Computed values

At the r2SCAN+rVV10 level, the band of the Si-O stretch of OH bonded to Si (mixed with the motion of the slab's own bonds; the lower in wavenumber of 2 such; one mode per cell) at the reacting site after the step O-SiMe3* + ZrCl4 → O-ZrCl3* + SiMe3Cl (earlier: SiMe3(NMe2) binds at O-H and loses NMe2 as HNMe2) on α-cristobalite SiO2(101) with 4.9 single silanols per nm² (1.6 nm² cell) (remark: such values missed their lab check in r2SCAN+rVV10; the product may have lower forms) shows an ω_harm of 933 cm-1 and a ν̃_harm with H replaced by ²H of 910 cm-1.